Simulation summary

B11 TiAu was studied in DFT-r2SCAN, where its percent a-axis strain at 1% volumetric strain equals 0.34 and its percentage change in lattice constant c for a volume change of 1% equals 0.33.

Pd5Al3 (Pbam) was studied in DFT-r2SCAN, where its percent a-axis strain at 1% volumetric strain equals 0.35, its relative change in lattice constant b (%) for a volume expansion of 1% equals 0.34 and its percentage change in lattice constant c for a volume change of 1% equals 0.31.

ordered In₁.₅Ga₀.₅O₃ (R3̄) was studied in DFT-r2SCAN, where its percent a-axis strain at 1% volumetric strain equals 0.30 and its percentage change in lattice constant c for a volume change of 1% equals 0.40.

MoP (molybdenum phosphide) (P6̄m2) was studied in DFT-r2SCAN, where its percent a-axis strain at 1% volumetric strain equals 0.40 and its percentage change in lattice constant c for a volume change of 1% equals 0.20.